formula  space group  case  functional  remark  result
the reaction Al(CH3)3Cl* + Cu* → Al(CH3)2Cl* + Cu(CH3)* on Al-terminated θ-CuAl2(001)  -  -  optB88-vdW//rev-vdW-DF2  the same calculation in rev-vdW-DF2 missed its lab check; the surface itself rearranges; the saddle is only one stage's, and another may be higher; DFT didn't follow the whole path  activation barrier from the separately adsorbed reactants 0.37 eV
unsupported 6-cation-layer (001) slab cleaved from ferroelectric o-ZrO2 (Pca21)  -  polar axis c, 1×2 cell, with 1 × (O²⁻ added on the positive face and O²⁻ taken off on the negative face) per 53 Å² cell  r²SCAN+rVV10  not checked against measurements; the k-mesh can miss a band edge  ionisation energy (polarization's positive face) 6.91 eV; ionisation energy (polarization's negative face) 7.51 eV; electron affinity (polarization's positive face) 3.54 eV; electron affinity (polarization's negative face) 4.15 eV; theoretical band gap (counting any surface states) 3.37 eV
the reaction Al(CH3)3Br* → Al(CH3)2Br* + CH3* on Mo(110)  -  -  r²SCAN+rVV10//rev-vdW-DF2  the same calculation in rev-vdW-DF2 missed its lab check; an adsorbate has partly split; a pose with a barely broken bond is lower; the path may rise further; only an estimate, as no saddle converged; a reactant or product has no intact minimum; further bonds break past the saddle  activation barrier from the adsorbed reactant 0.13 eV
layered hexagonal (held flat) AlN with Ca on 8.33% of the cation sites and Zr on 8.33% of the cation sites  -  stress-free, one quasi-random Al40Ca4Zr4N48 cell  r²SCAN+rVV10  not checked against measurements  lattice constant a 3.381 Å; lattice constant c 4.303 Å
dissociative ionization of gaseous VO(OH)2 to VO(OH)⁺ + OH + 2e⁻ by electron impact  -  -  CCSD(T)//ωB97X-D3(BJ)  not checked against measurements; some of this molecule's thresholds have a large triples correction  thermochemical threshold energy at 0 K 12.92 eV
Mn on W's site in free-standing monolayer 2H-WSe2  -  -  r²SCAN+rVV10  not checked against measurements  formation energy when neutral (from α-Mn and bcc W) 1.37 eV
a-Ga-Zn-O (cation ratio Ga:Zn = 5:1)  -  O atom (neighbours Ga at 1.83 Å (which has 4 O), Ga at 1.97 Å (5 O), Zn at 2.00 Å (3 O); 3.5 Å from the defect) at an O vacancy holding one H (charge 0; as H on metal; the missing O was bonded to 3 Ga; nearest metals Ga at 1.8 Å, Ga at 1.9 Å, Ga at 2.8 Å, Ga at 2.9 Å and Zn at 3.4 Å)  r2SCAN  a learned potential made the glass; the structure isn't a minimum in HSE06; this form is never the stable one in HSE06  net s spin on the atom (in its PAW sphere) 0.003 electrons; net p spin on the atom (in its PAW sphere) 0.028 electrons
cubic nickel (Ni)  Fm-3m  silver replacing nickel at the pure edge (1/2)⟨110⟩ dislocation, Burgers vector 1/2⟨110⟩, line along ⟨112⟩, glide plane (111), one defect per 8.7 Å of line  RPBE  -  distance from Ag to its nearest atom (in the bulk) 2.59 Å; Löwdin charge of Ag (in the bulk) 0.32 e; Hirshfeld moment of Ag (in the bulk) 0.02 μB